AM05 predicts that In4MgO8Zn (F-43m, #216) has a transverse wave speed cT in a polycrystalline solid of 3.041 km/s and a ΘD (elastic) of 430.3 K. PET-MAD-S 1.6 (machine-learned potential) gives Cl3Li2N3NaSc3 (Cm, #8) a transverse wave speed cT in a polycrystalline solid of 3.796 km/s and a ΘD (elastic) of 510.5 K. PET-MAD-S 1.6 (machine-learned potential) predicts that Au2GaInS6 (P1, #1) has a transverse wave speed cT in a polycrystalline solid of 1.783 km/s and a ΘD (elastic) of 207.0 K. PET-OMat-S (machine-learned potential) gives GeMgN4SnZn (P1, #1) a transverse wave speed cT in a polycrystalline solid of 3.714 km/s and a ΘD (elastic) of 522.8 K. GGA-PBEsol predicts that Al3Ni2Sc (P-3m1, #164) has a transverse wave speed cT in a polycrystalline solid of 3.107 km/s and a ΘD (elastic) of 427.9 K. PET-OMat-S (machine-learned potential) gives ErNi4Sb4Y3 (P-43m, #215) a transverse wave speed cT in a polycrystalline solid of 2.826 km/s and a ΘD (elastic) of 336.5 K. MACE-MPA-0+D3(BJ) (machine-learned potential) predicts that ScAlIn2O6 (R3) has a transverse wave speed cT in a polycrystalline solid of 3.796 km/s and a ΘD (elastic) of 561.0 K. GGA-PBE gives AsCaMg2N (C2/m, #12) a transverse wave speed cT in a polycrystalline solid of 3.025 km/s and a ΘD (elastic) of 359.6 K. MACE-MPA-0 (machine-learned potential) gives H8LaO8Y7 (P4mm, #99) a transverse wave speed cT in a polycrystalline solid of 3.724 km/s and a ΘD (elastic) of 524.9 K. GGA-PBE gives B4C4CaPb (I422, #97) a transverse wave speed cT in a polycrystalline solid of 3.888 km/s and a ΘD (elastic) of 566.7 K. PET-OMat-S (machine-learned potential) predicts that Al4As3P (Pm-3m, #221) has a transverse wave speed cT in a polycrystalline solid of 3.212 km/s and a ΘD (elastic) of 406.3 K. MACE-MPA-0 (machine-learned potential) predicts that Fe2ScIn3S8 (R-3m) has a transverse wave speed cT in a polycrystalline solid of 2.579 km/s and a ΘD (elastic) of 309.9 K. PET-MAD-S 1.6 (machine-learned potential) predicts that AlAuGa4In2Sb8 (Cm, #8) has a transverse wave speed cT in a polycrystalline solid of 1.912 km/s and a ΘD (elastic) of 203.9 K. GGA-PBEsol predicts that In3GaAsP3 (Pm) has a transverse wave speed cT in a polycrystalline solid of 2.631 km/s and a ΘD (elastic) of 299.9 K. PET-MAD-S 1.6+D3(BJ) (machine-learned potential) predicts that As4Cd2GeSi (I-4, #82) has a transverse wave speed cT in a polycrystalline solid of 2.420 km/s and a ΘD (elastic) of 277.9 K. MACE-MPA-0+D3(BJ) (machine-learned potential) predicts that HfMg2O10Ti2Zr (Cm, #8) has a transverse wave speed cT in a polycrystalline solid of 3.654 km/s and a ΘD (elastic) of 523.9 K. PET-OMat-S (machine-learned potential) predicts that IrNiPt6Si8 (Cm, #8) has a transverse wave speed cT in a polycrystalline solid of 2.474 km/s and a ΘD (elastic) of 336.1 K. rev-vdW-DF2 predicts that Ge4SeS3 (R3m) has a transverse wave speed cT in a polycrystalline solid of 2.428 km/s and a ΘD (elastic) of 286.3 K. PET-OMat-S (machine-learned potential) gives Ge4HfSi4TiZr2 (C2, #5) a transverse wave speed cT in a polycrystalline solid of 3.511 km/s and a ΘD (elastic) of 450.6 K. PET-OMat-S (machine-learned potential) gives AlGa3Sr (I-4m2, #119) a transverse wave speed cT in a polycrystalline solid of 1.875 km/s and a ΘD (elastic) of 224.8 K. PET-OMAD-S (machine-learned potential) predicts that Ga4Te5S (P1) has a transverse wave speed cT in a polycrystalline solid of 1.892 km/s and a ΘD (elastic) of 202.1 K. PET-OMat-S (machine-learned potential) predicts that Co3PbSn2Th3 (Amm2, #38) has a transverse wave speed cT in a polycrystalline solid of 2.009 km/s and a ΘD (elastic) of 240.1 K. SevenNet-l3i5 (machine-learned potential) gives Al3InO6 (Cm, #8) a transverse wave speed cT in a polycrystalline solid of 4.042 km/s and a ΘD (elastic) of 606.8 K. GFN1-xTB (tight binding) predicts that Ga4MgO8Zn (F-43m, #216) has a transverse wave speed cT in a polycrystalline solid of 2.694 km/s and a ΘD (elastic) of 400.2 K.